Calculated properties

compound; case; theory; remark; Co 2p3/2 binding energy (referenced to the Fermi level, calibrated to one measured line) [eV]
clean Co(0001); "surface Co atom (bonded to 9 Co, and to Si of the adsorbate; 0.1 Å above the adsorbate-free surface's top heavy atom; one of 2 alike) beside reacted SiHMe3 (split into C3H9Si (on Co) and H (on Co)), 1.19 nm⁻² coverage"; PBEsol ΔSCF on r²SCAN+rVV10 geometries; "its lab check passed, but had no case like this; its calibration, in a metal, may not carry over; other products may be lower; about the mean of a spin-split line"; 778.16
CoSi2(111) (bare, Si-Co-Si termination); "surface Co atom (bonded to 7 Si, and to S of the adsorbate; 0.3 Å below the adsorbate-free surface's top heavy atom) beside intact adsorbed BuSH, 0.91 nm⁻² coverage"; RPBE ΔSCF on r²SCAN+rVV10 geometries; "its lab check passed, but had no case like this; its calibration, in a metal, may not carry over"; 778.44